Within harmonic transition-state theory on RPBE//rev-vdW-DF2, SiH3Cl* → SiH3* + Cl* on the Si-terminated tetragonal MoSi2(112) surface with 4.0 N(CH3)2/nm² preadsorbed (1.24 nm² cell) (remark: the barrier may be too low, as DFT didn't follow the whole path) is found to have a log10 of the reactive sticking coefficient at 300 °C, neglecting site blocking by the layer of -22.2. Rh(CH2CHCH2)3* → Rh(CH2CHCH2)2(CH2CHCH)* + H* on Rh(100) was studied in harmonic transition-state theory on optB88-vdW//rev-vdW-DF2 (remark: the same calculation in rev-vdW-DF2 missed its lab check on barriers; it probably has a faster way to split), where its reactive sticking coefficient at 300 °C (log10) equals 0.0. Al(C2H5)2Cl* → Al(C2H5)Cl* + C2H5* on Al-terminated Al3Ta(110) was studied in harmonic transition-state theory on RPBE//rev-vdW-DF2 (remark: no saddle was found on the path), where its reactive sticking coefficient at 300 °C (log10) equals -1.2. Within harmonic transition-state theory on r2SCAN+rVV10//rev-vdW-DF2, the reaction Ru(dmbd)(CO)3* → Ru(CH3C(CH)C(CH2)CH3)(CO)3* + H* on Ru(10-15) precovered with 11.8 H per nm² (1.69 nm² cell, dmbd: 2,3-dimethylbutadiene) (remark: the same calculation in rev-vdW-DF2 missed its lab check on clean surfaces' barriers; may be too fast, as any rise to the separated fragments isn't counted) is found to have a log10 of the reactive sticking coefficient at 300 °C, neglecting site blocking by the layer of 0.0. Within harmonic transition-state theory on optB88-vdW//rev-vdW-DF2, breakdown of Al(CH3)3* into Al(CH3)2* and CH3* on an Mo(321) surface carrying a preadsorbed Cl layer of 7.2 atoms per nm² (1.11 nm² cell) (remark: the same calculation in rev-vdW-DF2 missed its lab check on clean surfaces' barriers; the layer rearranges into a higher form than its reference, and a lower one may exist; may be too fast, as any rise to the separated fragments isn't counted) is found to have a log10 of the reactive sticking coefficient at 300 °C, neglecting site blocking by the layer of -3.8. the reaction SiH3CH3* → SiH2CH3* + H* on Si-terminated TaSi2(10-12) precovered with 7.9 Br per nm² (1.53 nm² cell) was studied in harmonic transition-state theory on rev-vdW-DF2 (remark: this method missed its lab check on clean surfaces' barriers; the layer has a lower arrangement that the search missed; the surface itself rearranges; the layer rearranges into a higher form than its reference, and a lower one may exist; may include a further rebuilding of the surface; only an estimate, as no saddle converged), where its log10 of the reactive sticking coefficient at 300 °C, neglecting site blocking by the layer equals -11.8. (CH3)3CNH2(ads) → CH3C(CH2)(CH3)NH2(ads) + H(ads) on Ir(111) at a Cl precoverage of 6.8 nm⁻² (1.03 nm² cell) was studied in harmonic transition-state theory on r2SCAN+rVV10//rev-vdW-DF2 (remark: the same calculation in rev-vdW-DF2 missed its lab check on clean surfaces' barriers; any barrier to entering the layer is left out; may be too fast, as any rise to the separated fragments isn't counted), where its log10 of the reactive sticking coefficient at 300 °C, neglecting site blocking by the layer equals 0.0. the reaction Ni(CO)4* → Ni(CO)3* + CO* on Ni-terminated δ-Ni2Si(100) (axes b < a < c) precovered with 7.6 H per nm² (1.05 nm² cell) was studied in harmonic transition-state theory on optB88-vdW//rev-vdW-DF2 (remark: the same calculation in rev-vdW-DF2 missed its lab check on clean surfaces' barriers; the barrier may be too high, as the path starts above the reactants' lowest state; the layer rearranges into a higher form than its reference, and a lower one may exist; may be too fast, as any rise to the separated fragments isn't counted), where its log10 of the reactive sticking coefficient at 300 °C, neglecting site blocking by the layer equals 0.0. the reaction Ti(CH3)Cl3* → Ti(CH2)Cl3* + H* on Al-terminated γ-TiAl(110) precovered with 3.7 CH3CH(CH2)CH3 per nm² (1.37 nm² cell) was studied in harmonic transition-state theory on RPBE//rev-vdW-DF2 (remark: the barrier may be too high, as the path starts above the reactants' lowest state; the surface itself rearranges; the layer rearranges into a higher form than its reference, and a lower one may exist; may include a further rebuilding of the surface; any barrier to entering the layer is left out; may be too fast, as any rise to the separated fragments isn't counted), where its log10 of the reactive sticking coefficient at 300 °C, neglecting site blocking by the layer equals -28.1. Within harmonic transition-state theory on rev-vdW-DF2, the reaction NbBr5* → NbBr4* + Br* on Si-terminated NbSi2(10-12) precovered with 6.5 CH3 per nm² (1.53 nm² cell) (remark: this method missed its lab check on clean surfaces' barriers; the barrier may be far too high, as the path may not begin at the reactant's lowest pose; the surface itself rearranges; the layer rearranges into a higher form than its reference, and a lower one may exist; may include a further rebuilding of the surface; any barrier to entering the layer is left out; only an estimate, as no saddle converged; may be too fast, as any rise to the separated fragments isn't counted) is found to have a log10 of the reactive sticking coefficient at 300 °C, neglecting site blocking by the layer of -6.1. the reaction Al(CH3)3* → Al(CH3)2* + CH3* on Al-terminated θ-CuAl2(001) precovered with 3.8 (Cp) per nm² (1.83 nm² cell) was studied in harmonic transition-state theory on rev-vdW-DF2 (remark: this method missed its lab check on clean surfaces' barriers; the barrier may be far too high, as the path may not begin at the reactant's lowest pose; the surface itself rearranges; the layer rearranges into a higher form than its reference, and a lower one may exist; the search may have missed a lower arrangement of the layer), where its log10 of the reactive sticking coefficient at 300 °C, neglecting site blocking by the layer equals -13.2. Within harmonic transition-state theory on RPBE//rev-vdW-DF2, the reaction Ni(EtCp)2* → Ni(EtCp)* + (EtCp)* on Ni/Si-terminated NiSi(111) precovered with 1.3 (EtCp) per nm² (1.54 nm² cell) (remark: any barrier to entering the layer is left out; DFT didn't follow the whole path) is found to have a log10 of the reactive sticking coefficient at 300 °C, neglecting site blocking by the layer of -19.4.